| Compound | Space group | System | Functional | Remark | Result |
|---|---|---|---|---|---|
| AlAu2Cu9 | P-3m1 | - | optPBE-vdW | - | atomic volume 13 A^3/atom |
| Ca₄Sr₂TeSe₅ | C2, No. 5 | - | optB86b-vdW | doubtful: it includes the strain energy of another functional's geometry | formation energy per atom -2.0 eV atom⁻¹ |
| MgBeZn2Te4 | R3m | -2.4% biaxial strain in the (10-10) plane | HISS | - | atomic volume 27 A^3/atom |
| CaAu2Te2 | P-3m1 | - | rev-vdW-DF2 | - | incompressibility 38 GPa |